First-principles data

r2SCAN+U+rVV10 run on RbMnRuCl6 [P312] finished: formation energy = -1.36 eV per atom
r2SCAN+U+rVV10 run on Tl5V3Cl12 [P-62m] finished: formation energy = -1.38 eV per atom
DFT-r2SCAN run on Pt2Ag4Au5 [C2/m] finished: formation energy = -0.05 eV per atom
DFT-r2SCAN run on Ti2NbSi6 [C222] finished: formation energy = -0.53 eV per atom
DFT-r2SCAN run on BaCo8P4 [I4/m] finished: formation energy = -0.46 eV per atom
DFT-r2SCAN run on Ti2TaC3 [Pnma] finished: formation energy = -0.95 eV per atom
r2SCAN+U+rVV10 run on Cs6Fe3Br14 [P1] finished: formation energy = -1.43 eV per atom
DFT-r2SCAN run on Ca2RuCu3Ge4 [P-4m2] finished: formation energy = -0.39 eV per atom
DFT-r2SCAN run on Pt9ZnGa2 [P4/mmm] finished: formation energy = -0.42 eV per atom
DFT-r2SCAN run on Nd3Si2S8I [C2/c] finished: formation energy = -1.69 eV per atom
DFT-r2SCAN run on Dy2Au2In [P4/mbm] finished: formation energy = -0.93 eV per atom
DFT-r2SCAN run on Rh5Ir4 [I4/mmm] finished: formation energy = -0.02 eV per atom
r2SCAN+U run on CuRh3O6 [R3] finished: formation energy = -0.91 eV per atom
r2SCAN+rVV10 run on Na2InAlS4 [I-4] finished: formation energy = -1.23 eV per atom
DFT-r2SCAN run on La3RhAg2 [Cmmm] finished: formation energy = -0.42 eV per atom
DFT-r2SCAN run on MgCo2Ga [P4/mmm] finished: formation energy = 0.01 eV per atom
DFT-r2SCAN run on Y4GaGeN [Cmcm] finished: formation energy = -1.07 eV per atom
r2SCAN+rVV10 run on Sb3Se2 [R-3m] finished: formation energy = -0.12 eV per atom
DFT-r2SCAN run on MgTeO4 [Pnc2] finished: formation energy = -1.75 eV per atom
DFT-r2SCAN run on Nb3VC2As2 [P3m1] finished: formation energy = -0.70 eV per atom
DFT-r2SCAN run on ErTmO2Se [P2_1/m] finished: formation energy = -3.49 eV per atom
DFT-r2SCAN run on Ba2CrH6 [Fm-3m] finished: formation energy = -0.48 eV per atom
r2SCAN+rVV10 run on C7H9ClN4O [P-1] finished: formation energy = -0.29 eV per atom
r2SCAN+U+rVV10 run on Tl2WOF5 [I4mm] finished: formation energy = -2.35 eV per atom
r2SCAN+rVV10 run on PbUTaS6 [P-31c] finished: formation energy = -1.13 eV per atom
DFT-r2SCAN run on CuPS [Pnma] finished: formation energy = -0.30 eV per atom
DFT-r2SCAN run on Co2RuIr9 [P4/mmm] finished: formation energy = 0.00 eV per atom
DFT-r2SCAN run on Fe2Pt [Pnma] finished: formation energy = -0.21 eV per atom
DFT-r2SCAN run on Yb8Si11 [Imm2] finished: formation energy = -0.65 eV per atom
DFT-r2SCAN run on CaLaRu2Sn2 [P4mm] finished: formation energy = -0.53 eV per atom
r2SCAN+U+rVV10 run on MgCr2F12 [P-1] finished: formation energy = -2.60 eV per atom
r2SCAN+rVV10 run on Cs3SnPSe7 [P-1] finished: formation energy = -0.86 eV per atom